DFT results

- ThHg2 (P6_3/mmc, No. 194), -1.2% isotropic strain within the (10-10) plane: GGA-PBEsol (remark: without LO-TO splitting) highest optical phonon frequency at Γ 137 cm-1
- AuAlTeSe (Pmm2): PET-OMat-S+D3(BJ) (machine-learned potential) (remark: without LO-TO splitting) highest optical phonon frequency at Γ 281 cm-1
- La4N2Te3 (Pnnm): MACE-MPA-0+D3(BJ) (machine-learned potential) (remark: without LO-TO splitting) highest optical phonon frequency at Γ 435 cm-1
- ZnGaAlSe4 (I-4, No. 82), under an applied pressure of 1 GPa: GGA-PBEsol (remark: without LO-TO splitting) highest optical phonon frequency at Γ 373 cm-1
- Pb2SnTiO6 (Fm-3m): MACE-MPA-0 (machine-learned potential) (remark: without LO-TO splitting) highest optical phonon frequency at Γ 746 cm-1
- SnSiO4 (Cmmm, No. 65), [001]–[010] shear strain: +6.75%: DFT-LDA (remark: without LO-TO splitting) highest optical phonon frequency at Γ 850 cm-1
- Pb2SbCl (P3m1, No. 156): PET-MAD-S 1.6 (machine-learned potential) (remark: without LO-TO splitting) highest optical phonon frequency at Γ 140 cm-1
- Mo3Fe3In2 (R-3m, No. 166): MACE-MPA-0 (machine-learned potential) (remark: without LO-TO splitting) highest optical phonon frequency at Γ 224 cm-1